Calculated properties

Q: What does PBE give for Pb4S2SeTe (space group #6)?
A: The calculated energy band gap is 0.36 eV.